With DFT-PBE, we obtain for orthorhombic CeTc4P2 in Cmmm, no. 65 a volume of 15.9 Å³ per atom.
With DFT-PBE, we obtain for tetragonal CaMnSi in P4/nmm, no. 129 a density of 3.40 g/cm³, an energy above competing phases of 45 meV/atom, a cohesive energy of 3.83 eV/atom and a states at Fermi level of 0.40 per eV per atom.
With DFT-r2SCAN, we obtain for cubic ScBe2 in Fd-3m, no. 227 a shear modulus of 77 GPa and a Young's modulus of 182 GPa.
With DFT-PBE, we obtain for trigonal Li2SiF6 in P312, no. 149 a formation energy of -3.10 eV per atom. In the lab, Li2SiF6 (P321) shows a formation enthalpy of -2880 kJ/mol, or -3.317 eV/atom (298.15 K).
With DFT-r2SCAN, we obtain for orthorhombic ZrNiRu2B2 in Cmmm, no. 65 a magnetic moment of 0.00 μB per atom.
With r2SCAN0, we obtain for KMgBe3F9 in P-6c2 a theoretical band gap of 10.97 eV.
With DFT-r2SCAN, we obtain for monoclinic Sr2InIrO6 in C2/m, no. 12 a volume of 13.1 Å³ per atom.
Calculations on rhombohedral Pb2O3 in R-3, no. 148 with an optimally tuned hybrid with spin-orbit coupling yield a theoretical band gap of 2.83 eV.